HSE06 on r2SCAN geometries run on amorphous oxide of In and Zn in the atomic ratio 5:1, In atom (bonded to 4 O; to 5 O without the defect; 1.88 Å from the defect) at an O vacancy (charge 0; the missing O was bonded to 3 In; nearest metals In at 1.6 Å, In at 1.9 Å, In at 2.1 Å, In at 3.6 Å and In at 3.6 Å) (remark: such values missed their lab check, which had only other elements; a learned potential made the glass) finished: ¹¹⁵In nuclear quadrupole coupling constant (C_Q) = 294 MHz
binary-encounter-Bethe (BEB) theory on G0W0 levels//ωB97X-D3(BJ) run on gaseous InCl(OH)2, name: chlorodihydroxoindium (remark: not checked against measurements) finished: total electron-impact ionization cross section Q_ion(100 eV) = 11.2 Å², total electron-impact ionization cross section Q_ion(200 eV) = 9.45 Å², total electron-impact ionization cross section Q_ion(500 eV) = 5.88 Å², total electron-impact ionization cross section Q_ion(1000 eV) = 3.66 Å²
r2SCAN+rVV10 run on initially bare monoclinic WO3(001), after replacing 1.8 O per nm² by S, 1.08 nm² cell finished: E_v of the slab's upper half relative to E_vac = -7.70 eV, LUMO level of the upper half of the slab relative to vacuum = -6.41 eV
PBEsol on HSE06 geometries run on α-aluminum oxide (space group R-3c), germanium–germanium defect pair (Ge_Al–Ge_Al), charge +1, spin 1/2, about C3 symmetry, nucleus: Ge with 3 O at 1.89 Å, part of the defect and with the most spin (remark: this charge is never the stable one) finished: e²qQ/h of ⁷³Ge = -21.7 MHz, Voronoi spin population of the atom = 0.377 electrons